With r2SCAN, we obtain for a (10-10)-oriented surface of trigonal calcium zinc oxide CaZn₇O₈ (P3m1, #156) (terminated by Zn₂O over O, from the bulk band edges) an electron affinity χ of 4.99 eV.
With r2SCAN+rVV10, we obtain for monoclinic W₂SeS₃ (Pm, #6) a minimum W–S interatomic distance of 2.40 angstrom and a minimum W–Se interatomic distance of 2.53 angstrom.